{"compound": "BaNb2Te4", "space_group": "#25", "method": "r²SCAN+rVV10", "computed Kane parameter Ep for the transition across the lowest direct bandgap [eV]": 0.17}
{"compound": "SrCaSi", "space_group": "#129", "method": "r²SCAN", "computed Kane parameter Ep for the transition across the lowest direct bandgap [eV]": 0.63, "computed absorption onset relative to the band gap [eV]": 0.13}